Calculated properties

amorphous form of InGaZnO₄, O atom (bonded to 2 In and 1 Ga; 3.91 Å from the defect) at interstitial H (charge -1; as H on metal; nearest metals In at 1.9 Å, In at 2.0 Å, Zn at 3.3 Å, Zn at 3.3 Å and Ga at 3.3 Å) | HSE06 on r2SCAN geometries (remark: such values missed their lab check; a learned potential made the glass; usually not the lowest form at this charge) | quadrupole coupling C_Q of ¹⁷O: -5.24 MHz